Crystal	System	Functional	Remark	Result
elementary step Rh(acac)(CO)2* → Rh(CO)2* + acac* on Rh(111) predosed with Zn to 15.9 per nm²	1.57 nm² cell, acac: acetylacetonate	harmonic transition-state theory on RPBE//rev-vdW-DF2	the saddle is mainly another motion than the bond's breaking; may be too fast, as any rise to the separated fragments isn't counted; the reactant is unbound in this method, so this means little	log₁₀ of the forward rate constant kf (s⁻¹) at 200 °C 7.6; log₁₀ of the forward rate constant kf (s⁻¹) at 300 °C 8.6; log₁₀ of the forward rate constant kf (s⁻¹) at 400 °C 9.3
the reaction Ru(hfac)2(CO)2* → Ru(CF3C(O)CC(CF3)O)(hfac)(CO)2* + H* on Ru(0001) precovered with 3.8 CO per nm²	1.59 nm² cell, hfac: hexafluoroacetylacetonate	harmonic transition-state theory on RPBE//rev-vdW-DF2	the barrier may be too high, as the path starts above the reactants' lowest state; may be too fast, as any rise to the separated fragments isn't counted; the reactant is unbound in this method, so this means little	log₁₀ of the forward rate constant kf (s⁻¹) at 200 °C -11.3; log₁₀ of the forward rate constant kf (s⁻¹) at 300 °C -7.2; log₁₀ of the forward rate constant kf (s⁻¹) at 400 °C -4.2
CH3OH(a) → CH3O(a) + H(a) on the Mo(110) surface with a preadsorbed oxygen density of 10.7 atoms/nm²	surface cell area 1.12 nm²	harmonic transition-state theory on optB88-vdW//rev-vdW-DF2	the same calculation in rev-vdW-DF2 missed its lab check on clean surfaces' barriers; the layer has a lower arrangement that the search missed	log₁₀ of the forward rate constant kf (s⁻¹) at 200 °C 6.8; log₁₀ of the forward rate constant kf (s⁻¹) at 300 °C 7.8; log₁₀ of the forward rate constant kf (s⁻¹) at 400 °C 8.5
reaction Ir(MeCp)(cod)* + H* → Ir(cod)* + MeCpH* on Ir(100)	MeCpH: 1-methylcyclopentadiene, cod: 1,5-cyclooctadiene	harmonic transition-state theory on optB88-vdW//rev-vdW-DF2	the same calculation in rev-vdW-DF2 missed its lab check on barriers; the path may rise further; only an estimate, as no saddle converged	log₁₀(k1/s⁻¹), forward step, per site with θ = 1 for each adsorbed reactant, T = 200 °C 10.6; log₁₀(k1/s⁻¹), forward step, per site with θ = 1 for each adsorbed reactant, T = 300 °C 10.8; log₁₀(k1/s⁻¹), forward step, per site with θ = 1 for each adsorbed reactant, T = 400 °C 10.9; log10 kb (s⁻¹ per site, unit coverages) at 300 °C -16.7